DFT results

diamond cubic Si, Fᵢ–Pt(Si), charge 0, spin 1/2, about Cs symmetry, nucleus: Si with 3 Si at 2.34 to 2.36 Å and 1 Pt at 2.35 Å, 2.35 Å from the atom with the most spin, mean of 2 alike / HSE06 (remark: sensitive to the k-mesh) / Voronoi atomic spin population ρ 0.155 electrons / integrated s spin density inside the atomic PAW sphere 0.011 electrons / l = 1 component of the spin population in the atom's PAW sphere 0.054 electrons / d-orbital spin population in the atom's PAW sphere 0.001 electrons